First-principles data

According to r2SCAN, tetragonal niobium trialuminide (I4/mmm) (D022 lattice held at a constant hydrostatic tension of 2 GPa and strained in tension along [100], other stresses relaxed, stress and strain counted from the hydrostatically loaded state) (remark: past the first instability in r2SCAN) has a lowest vibrational frequency of a small supercell strained 15% in tension (rigid translations removed, imaginary shown as negative) of -1.24 THz. At the r2SCAN level, GeTe (R3m) (polar rhombohedral structure, in shear on (10-11) along [-12-10], other stresses relaxed) shows a lowest phonon frequency on a small supercell's q-grid at shear strain γ = 5.2% (zone-center acoustic modes omitted, negative for an unstable mode) of 1.48 THz. At the r2SCAN level, Ni3Si (Pm-3m) (L12 structure, in tension along [111], other stresses relaxed) shows a lowest vibrational frequency of a small supercell strained 5% in tension (rigid translations removed, imaginary shown as negative) of 1.23 THz and a lowest vibrational frequency of a small supercell strained 7.5% in tension (rigid translations removed, imaginary shown as negative) of 0.39 THz. At the r2SCAN level, cubic indium arsenide (F-43m) (pure shear stress on the (111) plane in the [1-10] direction) shows a lowest phonon frequency on a small supercell's q-grid at shear strain γ = 28% (zone-center acoustic modes omitted, negative for an unstable mode) of 0.88 THz. At the r2SCAN+rVV10 level, ZrS2 (P-3m1) (1T polytype, in shear on (0001) along [-1100], other stresses relaxed) (remark: the indices depend on the axes' setting, which may be turned 180° about c from the usual one) shows a lowest phonon frequency on a small supercell's q-grid at shear strain γ = 10.5% (zone-center acoustic modes omitted, negative for an unstable mode) of 1.51 THz. According to r2SCAN, BP (F-43m) (in shear on (111) along [11-2], other stresses relaxed) has a lowest phonon frequency on a small supercell's q-grid at shear strain γ = 38.5% (zone-center acoustic modes omitted, negative for an unstable mode) of 5.99 THz. According to r2SCAN, cubic trimolybdenum silicide (Pm-3n) (Cr3Si structure, under uniaxial tensile stress along [110]) has a lowest vibrational frequency of a small supercell strained 12.5% in tension (rigid translations removed, imaginary shown as negative) of 2.80 THz and a lowest vibrational frequency of a small supercell strained 17.5% in tension (rigid translations removed, imaginary shown as negative) of 1.85 THz. At the r2SCAN level, tetragonal zirconia (P42/nmc) (tetragonal phase, pulled along [110] with every other stress component zero) (remark: past the first instability in r2SCAN) shows a lowest vibrational frequency of a small supercell strained 5% in tension (rigid translations removed, imaginary shown as negative) of 0.54 THz, a lowest vibrational frequency of a small supercell strained 10% in tension (rigid translations removed, imaginary shown as negative) of -2.58 THz, a lowest vibrational frequency of a small supercell strained 15% in tension (rigid translations removed, imaginary shown as negative) of -4.59 THz, a lowest vibrational frequency of a small supercell strained 25% in tension (rigid translations removed, imaginary shown as negative) of -8.23 THz and a lowest vibrational frequency of a small supercell strained 40% in tension (rigid translations removed, imaginary shown as negative) of -15.53 THz.